Within PBE0-D3(BJ)/SMD//B3LYP-D4, the reaction HF + SiH(SiH₃)₂(SiH₂OH) → SiH₂F(OH) + SiH₂(SiH₃)₂ in aqueous solution (1 M undissociated species in pure water, implicit solvent only) (remark: checked against only a few measurements; the continuum hydrates HF too weakly) is found to have a Gibbs free energy of reaction at 25 °C of -119.9 kJ mol⁻¹.

RuO4 adsorbed on a full inhibitor layer of butanoic acid (bound by nPrCOOH → C4H7O2* + ½ H2; 6.1 per nm²), less one molecule per cell, on clean copper (111) surface (A = 1.48 nm² per cell) was studied in r2SCAN+rVV10 (remark: it binds more strongly between the inhibitors; the adsorbed precursor is ionized, so this holds only at about one per cell), where its shortest O–H distance between the molecule and an inhibitor (O in the molecule, H in the inhibitor) equals 2.39 Å, its z(Ru, precursor) − z(top heavy atom, undisturbed layer) equals -0.7 Å and its net charge of the adsorbed molecule by Bader charge analysis equals -0.59 e.